DD-r2SCAN run on monoclinic O2Zr [P2_1/c, #14], arsenic on the oxygen site (As(O)), O site with 4 Zr ligands, mean bond length 2.21 Å, net spin moment 1 μB when the charge is +4 and 0 μB when it is +3 (remark: it has rearranged away from the named sites; one charge is never the lowest (negative U); such values missed their lab check) finished: emission width at 0 K (electron capture at charge +4) = 0.51 eV